First-principles data

## KBaI2Br (space group P4/mmm), at 1.5 GPa
BLYP+D3 results
H − H(Pmmm): 67.96 meV atom⁻¹